At the r²SCAN level, TiMnSb$_2$ (space group P$\bar{3}$m1, no. 164) (spins up-up-down) shows a density of states within about 0.4 eV of the Fermi level of 0.529 states/eV per atom, a spin polarisation near the Fermi level of -0.61 % and a largest spin moment on one atom of 3.921 μB.